With GGA-PBE, we obtain for the (110) surface of AcRh in Pm-3m a surface energy per unit area of 0.64 J/m^2.
With r²SCAN, we obtain for an orthorhombic K$_2$Rh$_5$B$_4$(010) slab in Fmmm a surface energy per unit area of 0.93 J/m^2.
With r²SCAN, we obtain for a rhombohedral Hf$_3$Cu$_3$Sn$_3$Sb(21-31) slab in R3c a surface energy per unit area of 1.20 J/m^2.
Calculations on the (231) surface of MgAu4 in I4/m with r²SCAN yield a surface energy per unit area of 1.01 J/m^2.
With r2SCAN+rVV10, we obtain for an orthorhombic K$_2$ZnO$_2$(011) slab in Ibam (remark: perhaps lowered by a distortion) a surface energy per unit area of 0.64 J/m^2.
Calculations on the (0001) surface of KW4P5 in P63/mmc with GGA-PBE yield a surface energy per unit area of 0.38 J/m^2.
Calculations on a tetragonal BaBe$_2$Ge$_2$(112) slab in I4/mmm with GGA-PBE yield a surface energy per unit area of 0.54 J/m^2.
With r2SCAN+rVV10, we obtain for an orthorhombic YHfPt$_2$(001) slab in Pmmn a surface energy per unit area of 1.30 J/m^2.
Calculations on a hexagonal CsPt$_3$Tl$_5$(0001) slab in P6/mmm (another cut) with r²SCAN yield a surface energy per unit area of 0.25 J/m^2.
With GGA-PBE, we obtain for the (210) surface of B2 RuGa in Pm-3m a surface energy per unit area of 1.96 J/m^2.
Calculations on the (001) surface of Ti5AlSb2 in I4/mcm with r²SCAN yield a surface energy per unit area of 1.68 J/m^2.
With r²SCAN, we obtain for the (201) surface of NaPt3P in P4/nmm a surface energy per unit area of 1.06 J/m^2.